rutile TiO₂ with 4 Ti replaced by P, plus 1 Ti vacancy, per 16 formula units, most stable arrangement identified, P1 cell fully relaxed at 0 GPa by r2SCAN+rVV10 (remark: not checked against measurements; the rutile cell can't hold a distortion that may lower it) → effective coordination number of P 4, maximum displacement of phosphorus atoms from their ideal sites 0.92 Å, maximum displacement of oxygen atoms from their ideal sites 0.93 Å